zirconium nitride (Fm-3m), uniaxial tension along [111] superimposed on a constant hydrostatic tensile stress of 2 GPa, other stress components relaxed, stress and strain relative to the hydrostatic state by r2SCAN (remark: past the first instability in r2SCAN) -> length of the most stretched Zr–N bond at 20% tensile strain 2.411 Å, length of the most stretched Zr–N bond at 22.5% tensile strain 2.431 Å, length of the most stretched Zr–N bond at 25% tensile strain 2.452 Å, length of the most stretched Zr–N bond at 27.5% tensile strain 2.473 Å, length of the most stretched Zr–N bond at 30% tensile strain 2.495 Å, length of the most stretched Zr–N bond at 32.5% tensile strain 2.518 Å